Calculated properties

Na2CuSnSe4 (I-4, No. 82)
functional: r2SCAN+rVV10
formation energy per atom: -0.70 eV atom⁻¹

Ca3LaSn12 (P4/mmm, No. 123)
functional: DFT-r2SCAN
formation energy per atom: -0.41 eV atom⁻¹

ScRh4 (I4/m)
functional: DFT-r2SCAN
formation energy per atom: -0.44 eV atom⁻¹

CoRh6Pt (C2/m, No. 12)
functional: DFT-r2SCAN
formation energy per atom: 0.00 eV atom⁻¹

Rb2PaNp3O12 (P-1, No. 2)
functional: r2SCAN+U
formation energy per atom: -3.05 eV atom⁻¹

Mg2Ag5Ga4 (P-1, No. 2)
functional: DFT-r2SCAN
formation energy per atom: -0.05 eV atom⁻¹

BaZnP (C2/m, No. 12)
functional: r2SCAN+rVV10
formation energy per atom: -0.85 eV atom⁻¹

Ba2Ca3Al5Sn (P-6m2, No. 187)
functional: DFT-r2SCAN
formation energy per atom: -0.45 eV atom⁻¹

C10H10Li2O8S2 (P2_1/c, No. 14)
functional: r2SCAN+rVV10
formation energy per atom: -0.73 eV atom⁻¹

Nb6Mo3Mn (P2_1/m, No. 11)
functional: DFT-r2SCAN
formation energy per atom: -0.06 eV atom⁻¹

U2V2O11 (P2_1/c, No. 14)
functional: DFT-r2SCAN
formation energy per atom: -2.89 eV atom⁻¹

NaSr3FeO6 (R-3c, No. 167)
functional: r2SCAN+U
formation energy per atom: -2.42 eV atom⁻¹

Na6MgBr6Cl2 (Fm-3m, No. 225)
functional: r2SCAN+rVV10
formation energy per atom: -1.86 eV atom⁻¹

FeTaO4 (Pbcn, No. 60)
functional: r2SCAN+U
formation energy per atom: -2.58 eV atom⁻¹

SrMg2Zn2 (C2/m, No. 12)
functional: DFT-r2SCAN
formation energy per atom: -0.15 eV atom⁻¹

TcAlGe (I4mm, No. 107)
functional: DFT-r2SCAN
formation energy per atom: -0.46 eV atom⁻¹

La4PtAg (F-43m, No. 216)
functional: DFT-r2SCAN
formation energy per atom: -0.54 eV atom⁻¹

BiRhO3 (Cmcm)
functional: DFT-r2SCAN
formation energy per atom: -1.10 eV atom⁻¹

FePd8Au2 (C2/m, No. 12)
functional: DFT-r2SCAN
formation energy per atom: -0.11 eV atom⁻¹

NiRhCu3 (Cc, No. 9)
functional: DFT-r2SCAN
formation energy per atom: 0.05 eV atom⁻¹

ordered SnTe0.5Se0.5 (R3m, No. 160)
functional: r2SCAN+rVV10
formation energy per atom: -0.29 eV atom⁻¹

NbNi9Si2 (P4/mmm, No. 123)
functional: DFT-r2SCAN
formation energy per atom: -0.36 eV atom⁻¹

Pd8Al2Sb (Imm2, No. 44)
functional: DFT-r2SCAN
formation energy per atom: -0.55 eV atom⁻¹

Rb2NaCu2F7 (I4/mmm)
functional: r2SCAN+U
formation energy per atom: -2.43 eV atom⁻¹

Ti6Ir5Zn (C2/m, No. 12)
functional: DFT-r2SCAN
formation energy per atom: -0.85 eV atom⁻¹

C6H5CuN4O2S (P2_1/c, No. 14)
functional: r2SCAN+rVV10
formation energy per atom: -0.07 eV atom⁻¹

Cs2SrCeSe4 (P2/m, No. 10)
functional: r2SCAN+rVV10
formation energy per atom: -1.89 eV atom⁻¹

CsRb2HTe (P4/mmm, No. 123)
functional: r2SCAN+rVV10
formation energy per atom: -0.86 eV atom⁻¹

Cs3Sn2Br7 (I4/mmm, No. 139)
functional: r2SCAN+rVV10
formation energy per atom: -1.47 eV atom⁻¹

K3BiPu3S8 (R-3m, No. 166)
functional: r2SCAN+rVV10
formation energy per atom: -1.67 eV atom⁻¹

Ir2Pt (Immm, No. 71)
functional: DFT-r2SCAN
formation energy per atom: 0.07 eV atom⁻¹

KAlSnS4 (I-4, No. 82)
functional: r2SCAN+rVV10
formation energy per atom: -1.03 eV atom⁻¹